elpasolite Cs2AgInCl6, holes / HSE06 with spin–orbit coupling / max. power factor/τ (T = 300 K) 29 ×10¹⁰ W/(m K² s) / max. power factor/τ (T = 600 K) 51 ×10¹⁰ W/(m K² s) / max. power factor/τ (T = 900 K) 65 ×10¹⁰ W/(m K² s)
WMoO6 [R3m] / r2SCAN / mean ε_∞ 5.17
Pt2Ge [I4/mmm] / r2SCAN / bulk resistivity at room temperature 5.9 micro-ohm cm
cubic YAgGe [F-43m], 600 K / r2SCAN / frequency ω at which the normalized cumulative κ_L reaches 50% 32 cm^-1 / frequency ω at which the normalized cumulative κ_L reaches 90% 99 cm^-1
monoclinic Li2CrCl4 [C2/c] / r2SCAN+U / maximum phonon wavenumber 386 cm^-1 / zone-center wavenumber ν_LO of the highest longitudinal mode 386 cm^-1 / average phonon frequency ⟨ω⟩ 195 cm^-1 / Debye temperature θ_D from the average phonon frequency 373 K / widest gap in the phonon density of states 0 cm^-1 / zero-point vibrational energy 36.2 meV/atom
hexagonal WMo3Se8 [P-6m2] / r2SCAN with spin–orbit coupling (remark: The undoped crystal's own electrons and holes change the coefficient by 10 μV/K or more up to 10¹⁸ per cm³ at 900 K, and the second set's often at heavier doping and lower temperature too. Those values hang on the gap, and on giving electrons and holes the same relaxation time. r2SCAN usually makes a gap too narrow) / undoped Seebeck coefficient at 600 K -146 μV K⁻¹ / undoped Seebeck coefficient at 900 K -67 μV K⁻¹
Ba2Sr2Y2Cu6O13 [Fmm2] / r2SCAN / Ba root mean square displacement (1D RMSD) at 0 K 0.037 Å / Sr root mean square displacement (1D RMSD) at 0 K 0.044 Å / Y root mean square displacement (1D RMSD) at 0 K 0.036 Å / Cu root mean square displacement (1D RMSD) at 0 K 0.040 Å / O root mean square displacement (1D RMSD) at 0 K 0.062 Å
monoclinic SrBON [P21/c] / r2SCAN / O rms displacement from equilibrium along a, ⟨u_a²⟩^(1/2), at 298 K 0.092 Å / u_rms(O) along b at 298 K 0.086 Å / rms thermal displacement of O atoms parallel to c at 298 K 0.113 Å / N rms displacement from equilibrium along a, ⟨u_a²⟩^(1/2), at 298 K 0.080 Å / u_rms(N) along b at 298 K 0.072 Å / rms thermal displacement of N atoms parallel to c at 298 K 0.110 Å